Simulation summary

Within HSE06, an antimony-for-yttrium substitution in cubic yttria (Ia3̄) (charge +1, spin 1/2, on the Y site with 6 O at a mean 2.28 Å, about C3 symmetry, nucleus: Y with 6 O at 2.27 to 2.31 Å, 5.3 Å from the atom with the most spin, mean of 3 alike) (remark: this charge is never the stable one) is found to have a spin density integrated over the atom's Voronoi cell of 0.001 electrons. A free-standing 1.06 nm diameter [2-1-10] nanowire of Cu2Al3 (P-3m1) (25 atoms per repeat, as Al15Cu10, 300 K, current along the wire) was studied in PBEsol on rescaled r²SCAN geometries (remark: not checked against measurements; run without spin, though it may be magnetic), where its conductance in the ballistic limit (Fermi energy shifted by -0.2 eV) equals 7.38 G₀, its conductance in the ballistic limit (Fermi energy shifted by -0.1 eV) equals 7.62 G₀, its conductance in the ballistic limit (Fermi energy shifted by +0.1 eV) equals 8.13 G₀ and its conductance in the ballistic limit (Fermi energy shifted by +0.2 eV) equals 7.74 G₀. Within PBEsol on HSE06 geometries, a technetium-for-hafnium substitution in monoclinic hafnia (P2₁/c) (charge -2, spin 1/2, about C1 symmetry, nucleus: O with 2 Hf at 1.98 to 2.08 Å and 1 Tc at 2.08 Å, 2.08 Å from the atom with the most spin) is found to have a ¹⁷O A_iso of 0.88 MHz, an anisotropic part b of the ¹⁷O hyperfine interaction (A∥ = a_iso + 2b) of -3.11 MHz, a ¹⁷O quadrupole coupling constant of -1.90 MHz and a spin density integrated over the atom's Voronoi cell of 0.028 electrons. The reaction Mg-O + HF → Mg-F + H-O of one molecule with one Mg-O bond in vitreous MgAl₂O₄ (at one 2.01 Å bond picked for a low transition state, with the attacked Mg bonded to 5 O, and the leaving O to 2 Al and 1 Mg at angles of 98° and 151° to the bond, with the molecule beside it, before it reacts) was studied in r²SCAN+rVV10 (remark: a learned potential made the glass; other bonds change too), where its distance between the attacked Mg and the leaving O equals 2.08 angstrom, its distance of the molecule's fluorine atom from the attacked magnesium atom equals 3.50 angstrom, its separation of the migrating hydrogen from the molecule-derived fluorine equals 1.02 angstrom and its d(O_leaving–H_transferred) equals 1.43 angstrom. An O atom (bonded to 2 In and 1 Zn; 3.60 Å from the defect) at interstitial H (charge -1; as a hydroxyl; nearest metals Zn at 2.5 Å, In at 2.8 Å, Zn at 2.9 Å, Zn at 3.1 Å and In at 3.1 Å) in a-InZnO (In:Zn = 1:2) was studied in r2SCAN (remark: not checked against measurements; a learned potential made the glass; it may ionize in a larger cell; metals trap two of the electrons, and in HSE06 such forms are almost never as stable as charge +1; without the cell's charged background, about 0.2 eV higher per unit of positive charge; with the core hole its sign may differ), where its initial-state chemical shift of the O 1s binding energy from its mean in the defect-free film equals 0.10 eV and its initial-state O 1s core-level shift (CLS) from the same atom's binding energy in the pristine structure equals -0.24 eV. Within RPBE//r²SCAN+rVV10, the reaction O-H* + O-AlBr2* → (O)2AlBr* + HBr (later ligand exchange; following O-H* + AlBr3 → O-AlBr2* + HBr; the grafted Al is bonded to one O and two OH of the surface) on α-Al₂O₃(0001), hydroxylated, 15.3 bridging OH groups/nm² (1.37 nm² slab cell) (remark: r2SCAN+rVV10 missed its lab check on barriers) is found to have an activation energy E_a of 0.43 eV, a back-reaction barrier (largest minimum-to-saddle climb) of 0.26 eV and a maximum uphill energy along the full pathway through desorption, from any state to any later one of 0.43 eV. F migration from adsorbed ZrF₄ to adsorbed Al(CH₃CH(CH₂)CH₃)3 to give Al(CH₃CH(CH₂)CH₃)3F* + ZrF₃* on Al-terminated D023-ZrAl₃(110) was studied in harmonic transition-state theory on optB88-vdW//rev-vdW-DF2 (remark: the same calculation in rev-vdW-DF2 missed its lab check on barriers; the path may rise further; only an estimate, as no saddle converged; a reactant or product has no intact minimum), where its log10 k_b (s⁻¹ per site, unit coverages) at 300 °C equals 2.6. An ordered monolayer of the phosphonic acid C6H2F5O3P (R-PO(OH)2 → RPO3H* + ½ H2, R = pentafluorophenyl) on pristine (111) facet of Ag (2.78 molecules/nm², 1 per cell) was studied in optB88-vdW on rev-vdW-DF2 geometries (remark: not checked against measurements; noisy by about 0.05 eV), where its work function of the unfunctionalized surface equals 4.79 eV. Within TASK, Al vacancy close to the Al₀.₂₅Ga₀.₇₅N(0001)/Al₂O₃ interface (3.4 Å into the Al₀.₂₅Ga₀.₇₅N from interface 1 (Ga-face (0001) Al₀.₂₅Ga₀.₇₅N against Al₂O₃), site bonded to 4 N) (remark: one site in one model; the same calculation in HSE06 missed its lab check) is found to have an ε(0/-1) − E_VBM, Al₀.₂₅Ga₀.₇₅N of 0.86 eV, an ε(-1/-2) − E_VBM, Al₀.₂₅Ga₀.₇₅N of 1.34 eV and an ε(-2/-3) − E_VBM, Al₀.₂₅Ga₀.₇₅N of 2.00 eV. Within CCSD(T) with a fixed core hole on r²SCAN+rVV10 geometries, a C atom (bonded to 3 H and C; one of 2 alike) of gaseous 3-hexyne (one molecule in free space) is found to have a XPS chemical shift of C 1s vs. C bonded to 4 H in CH₄(g) of -0.21 eV. the Ti(CH₂)Cl₃ + H₂O abstraction channel of the gas-phase Ti(CH₃)Cl₃ + OH reaction was studied in PW6B95-D3(BJ)//ωB97X-D3(BJ) (remark: the same calculation in ωB97M-V missed its lab check on activation energies), where its ΔH‡ (298 K, doublet path, vs. separated reactants) equals -4.9 kJ mol⁻¹. The reaction O-Cr(acac)2* + H2O → O-Cr(OH)(acac)* + Hacac (co-reactant's ligand exchange; following O-H* + Cr(acac)3 → O-Cr(acac)2* + Hacac; the grafted Cr is bonded to one O and one OH of the surface) on hydroxylated (101) surface of α-cristobalite SiO₂, 4.9 OH nm⁻², all single silanols (1.63 nm² slab cell) was studied in transition-state theory on ωB97M-V//r²SCAN+rVV10 (remark: r2SCAN+rVV10 missed its lab check on barriers; a lower path may exist; the products lie above the transition state; the saddle may be that of another motion), where its log10(rate/s⁻¹) per free site from the gas at 1 Torr, 100 °C equals -3.6, its log10(rate/s⁻¹) per free site from the gas at 1 Torr, 200 °C equals -2.6, its log10(rate/s⁻¹) per free site from the gas at 1 Torr, 300 °C equals -1.9, its log10(rate/s⁻¹) per free site from the gas at 1 Torr, 400 °C equals -1.3, its log10(k/s⁻¹) from the adsorbed state at 100 °C equals -2.2 and its log10(k/s⁻¹) from the adsorbed state at 200 °C equals 1.0. Al at the coincidence boundary between Ru (0001) and hexagonal wurtzite AlN (0001̄) terminated by N (Γ = 1/0.76 atoms/nm², 4:3 interface supercell, twisted by 30°, AlN lattice strained 0.5% and 0.5%) was studied in PBEsol (remark: not checked against measurements; an idealized interface, with no sites tried inside the AlN), where its segregation energy at the preferred site with respect to the substitutional position in bulk Ru (negative = exothermic) equals -0.71 eV. Within HSE06, a fluorine-for-oxygen substitution adjacent to an oxygen monovacancy in α-beryllia (lowest-energy configuration for each charge state) (remark: its two charges lie on unlike sites or axes; not checked against measurements) is found to have a (+/0) charge transition level above the VBM of 7.12 eV, a linear pressure coefficient of ε(+1/0) − E_VBM of 10 meV/GPa and a ∂(E_CBM − ε(+1/0))/∂P of 40 meV/GPa. Within HSE06 ΔSCF on r²SCAN geometries, an aluminum-for-lanthanum substitution adjacent to a nitrogen-for-oxygen substitution in hexagonal lanthana (charge -1, on the O site with 4 La at 2.37 to 2.45 Å, atom: O with 1 Al at 1.82 Å and 3 La at 2.52 to 2.61 Å, 1.8 Å from the defect) (remark: such values missed their lab check) is found to have an O 1s binding energy shift with respect to the corresponding site in the pristine bulk of 0.17 eV and an O 1s XPS chemical shift vs. the mean of all oxygen sites in the defect-free crystal of 0.30 eV. diffusion of Cl along the Cu(111)–TaN(0001) coincidence boundary, with N-terminated WC-type TaN (commensurate 4:3 interface supercell, rotated 30°, TaN strained -0.6%/-0.6%) was studied in RPBE (remark: the same calculation in r2SCAN missed its lab check; an idealized interface), where its activation energy for migration of the Cl–vacancy pair on Cu sites along [1̄01] equals 0.67 eV and its activation energy for migration of the Cl–vacancy pair on Cu sites along [12̄1] equals 0.67 eV.